Computed values

HSE predicts that triclinic TiGa₄Mg₈O₁₆ (space group P-1) has a computed E_g^dir of 4.64 eV.

HSE predicts that monoclinic HgNa₂SiTe₄ (space group C2) has a computed E_g^dir of 2.15 eV and a computed band gap with SOC of 1.90 eV.

HSE predicts that monoclinic Al₃AgAs₂Se₂ (space group C2) has a computed E_g^dir of 1.89 eV, a computed band gap with SOC of 1.77 eV, a crystallographic density D_x of 4.35 g cm⁻³ and a decomposition energy ΔE_d (compound minus competing phases) of 72 meV atom⁻¹.

HSE gives orthorhombic ZnCu₂SiTe₂Se₂ (space group Fmm2) a computed E_g^dir of 1.04 eV and a computed band gap with SOC of 0.83 eV.